Crystal & Space group & Theory & Plasma frequency [eV] & Rms Fermi velocity [×10⁵ m/s] & Resistivity times mean free path [×10⁻¹⁶ Ω m²] & Lowest plasma frequency [eV] & Highest plasma frequency [eV] & Resistivity times mean free path along best axis [×10⁻¹⁶ Ω m²] \\
\hline
Co5Ni2Pt & Pmmn & r²SCAN & 5.00 & 4.04 & 11.5 & 4.64 & 5.20 & 10.4 \\